DFT results

When a Se-on-O substitution in baddeleyite (zirconium oxide) (charge +1, spin 1/2, on the O site with 3 Zr at a mean 2.09 Å, about C1 symmetry, nucleus: Zr with 6 O at 2.03 to 2.25 Å and 1 Se at 2.95 Å, 2.95 Å from the atom with the most spin) is calculated with DD-PBE0 on HSE06 geometries (remark: this charge is never the stable one; the isotropic part lacks core polarization), the ⁹¹Zr anisotropic hyperfine coupling constant b (A∥ = a + 2b) is -2.85 MHz.